First-principles data

## gas-phase ligand-exchange reaction SiF4 + GeH4 → SiHF3 + GeH3F
ωB97X-D3(BJ) results
length of the reacting Si–F bond in the first reactant: 1.57 Å
MBO of the reacting Si–F bond in reactant 1: 1.20
Si Hirshfeld charge (first reactant): 0.69 e
Ge–H interatomic distance for the bond undergoing reaction in the second reactant: 1.53 Å
Mayer bond index for the Ge-H bond that reacts in the second reactant: 0.96
Hirshfeld atomic charge q(Ge) in the second reactant: 0.24 e

## product complex of the vapor-phase ligand redistribution InF3 + SiCl4 → InClF2 + SiCl3F, spin multiplicity 1
ωB97X-D3(BJ) results
Si-F bond distance (bond that forms during the reaction): 1.63 Å
MBO of the Si–F bond that forms in the reaction: 0.96